Calculated properties

- lone Nb adatom on stepped Rh(111) at the B step (triangular microfacet): transition-state theory on RPBE with PBEsol's prefactor (remark: the same calculation in r2SCAN+rVV10 missed its lab check on barriers; the adatom is metastable, as it's lower once it enters or rearranges the surface) single-path rate of terrace migration by hopping at 25 °C 2.5e+06 s⁻¹, single-path rate of terrace migration by hopping at 100 °C 4.1e+07 s⁻¹, single-path rate of terrace migration by hopping at 250 °C 1e+09 s⁻¹, single-path rate of terrace migration by hopping at 400 °C 5.9e+09 s⁻¹